Compound, Space group, Functional, Calculated band gap [eV]
MnTeBr, Pmmn, HSE, 0.00